DFT results

Q: What does r2SCAN+rVV10 give for Tl₄TeSe₅ (I4/m, #87)?
A: The DOS at EF is 0.53 per eV per atom.

Q: What does DFT-r2SCAN give for MgPdCuAu (Pmmm, #47)?
A: The DOS at EF is 0.19 per eV per atom.

Q: What does DFT-r2SCAN give for Sc₂Pd₃In₂ (R3̄m, #166)?
A: The DOS at EF is 0.34 per eV per atom.

Task: estimate the DFT-r2SCAN result for Nb₃Fe₈Pt (P3m1, #156).
Answer: DOS at EF 1.02 per eV per atom

Task: estimate the DFT-r2SCAN result for Hf₄Al₁₁Si (Pmmm, #47).
Answer: DOS at EF 0.31 per eV per atom

Q: What does DFT-r2SCAN give for MgPdAuSn (F4̄3m, #216)?
A: The DOS at EF is 0.25 per eV per atom.

Task: estimate the DFT-r2SCAN result for Ba₂RhIrZn₆ (R3̄m, #166).
Answer: DOS at EF 0.47 per eV per atom

Q: What does DFT-r2SCAN give for BaMg₂InSi (I4mm, #107)?
A: The DOS at EF is 0.29 per eV per atom.

Q: What does r2SCAN+rVV10 give for SrCa₃Ni₂ (C2/m, #12)?
A: The DOS at EF is 0.63 per eV per atom.

Task: estimate the DFT-r2SCAN result for CaSc₄Zn₅ (P4/mmm, #123).
Answer: DOS at EF 0.69 per eV per atom

Q: What does DFT-r2SCAN give for VMnRuZn (F4̄3m, #216)?
A: The DOS at EF is 0.72 per eV per atom.

Task: estimate the r2SCAN+rVV10 result for Y₄SnAsTe₂ (P2/m, #10).
Answer: DOS at EF 0.26 per eV per atom